We ran HISS on neutral He_i in Cu6MoO8 in Pm-3 (30-site supercell) and found that its net spin moment of the cell is 16 μB and its largest spin moment on one atom is 1.438 μB.
We ran AM05 on neutral Vac_B in α-CaB2H8 in Fddd (44-site supercell) and found that its net spin moment of the cell is 1 μB and its largest spin moment on one atom is 0.124 μB.
When P_S (next to 3 Sn) in HfSnS2Se2 in C2/m (1 out of 8) is calculated with LAK (remark: doubtful), the net spin moment of the cell is 1 μB and the largest spin moment on one atom is 0.217 μB.
When Ni_Zn in hexagonal ZnTe in P63mc (1 out of 18) is calculated with DSH, the net spin moment of the cell is 2 μB and the largest spin moment on one atom is 1.792 μB.